Y3Mg2Au3Cd (Amm2) was studied in r²SCAN, where its lightness (L*) equals 83, its CIE 1976 a* coordinate equals -4, its CIELAB b* (+ yellow, − blue) equals 6 and its C*ab equals 7.
Y4GeSb2Se (P2/m) was studied in r2SCAN+rVV10, where its lightness (L*) equals 67, its CIE 1976 a* coordinate equals 0.00, its CIELAB b* (+ yellow, − blue) equals 4 and its C*ab equals 4.
Ho4Rh7Ge6 (Im-3m) was studied in r²SCAN, where its lightness (L*) equals 79, its CIE 1976 a* coordinate equals -2, its CIELAB b* (+ yellow, − blue) equals 9 and its C*ab equals 9.
Y4GaAlO (Cmcm) was studied in r²SCAN, where its lightness (L*) equals 75, its CIE 1976 a* coordinate equals 5, its CIELAB b* (+ yellow, − blue) equals 2 and its C*ab equals 5.